Calculated properties

## Cs4TeHI in I4mm
HSE06 hybrid DFT results
theoretical max. energy gap near E$_F$: 2.790 eV
theoretical ε(lowest unoccupied) − ε(highest occupied): 2.790 eV

## CaGeTe2 in Pm, B substituting for Ge, 1 in 8
DFT (PBEsol) results
total magnetic moment per cell: 0.937 μB
largest local magnetic moment (spin contribution): 0.261 μB